Computed values

MgZn4O5 in Cm, neutral Zn vacancy (site 3 of 4), 30-atom cell, from the pure elements | revPBE (remark: doubtful: it includes the strain energy of another functional's geometry) | ΔE$_f$: 5.3 eV
GaBAl$_{10}$N$_{12}$ in P1 | PET-MAD-S 1.6+D3(BJ) (machine-learned potential) | isotropic shear modulus μ (Hill approximation): 132.9 GPa | Hill-averaged Young's modulus: 329.2 GPa | Γ-point frequency of the computational cell's topmost phonon branch: 859.4 cm^-1 | formation energy referenced to the Cm phases of GaAl$_5$N$_6$ and BAl$_5$N$_6$: 13.31 meV/atom | Poisson's ratio from the Hill-averaged bulk and shear moduli: 0.238 | H$_V$ (empirical estimate): 20.07 GPa
Pd$_3$In, (100) thin film, about 8 Å thick ({110} on the underlying tetragonal axes), with Ta for the outermost In | PBEsol | mean nearest-neighbor separation: 2.652 Å | distance between the outermost atomic planes: 6.211 Å | separation between a replacement atom and the closest atom in the rest of the thin film: 2.556 Å
FeNiSi$_2$ in P2$_1$, (100) surface, 13.4 Å film | PBE (remark: doubtful) | surface energy per unit area: 1.6 J/m2
In$_3$PAs$_2$ in P3m1, neutral point defect Vac$_\text{In}$ (next to 1 As and 3 P), 24-atom cell, from the pure elements | PBE+D3(BJ) (remark: doubtful: it includes the strain energy of another functional's geometry) | ΔE$_f$: 4.0 eV
La$_2$OS$_2$ in Pnma, (010) surface, 4.1 Å film | PBEsol | ionisation energy: 5.2 eV
KCoMnAs$_2$ in I$\bar{4}$m2, (100) surface, 3.8 Å film | PBEsol | mean nearest-neighbor separation: 2.480 Å | film thickness measured between the outermost atomic centers: 4.575 Å | minimum nearest-neighbour distance: 2.190 Å
Zr$_3$N$_2$ in C2/m | PBE | atomic volume: 15 Å³ per atom